DFT results

[r2SCAN meta-GGA] V-Co-Ni compound V3CoNi2 [P4/mmm], (101) face, 9.8 Å film: average nearest-neighbor distance = 2.429 Å, film thickness (nucleus to nucleus) = 8.760 Å, closest atom–atom distance = 2.310 Å
[r2SCAN meta-GGA] Mg2YPd [Cmcm], (001) surface, 4.1 Å film: average nearest-neighbor distance = 2.750 Å, film thickness (nucleus to nucleus) = 3.029 Å, closest atom–atom distance = 2.693 Å
[GGA-PBEsol] Pt-Ni compound PtNi2, thin (010)-oriented layer, about 11 Å thick, with Fe for the outermost Ni: average nearest-neighbor distance = 2.520 Å, vertical distance between the top and bottom atoms = 9.057 Å, nearest-neighbour distance from a substitution site to the rest of the slab = 2.492 Å
[r2SCAN meta-GGA] Sr2Ti2As2OF2 [I4/mmm], (100) surface, 6.0 Å film: average nearest-neighbor distance = 2.299 Å, film thickness (nucleus to nucleus) = 4.267 Å, closest atom–atom distance = 1.942 Å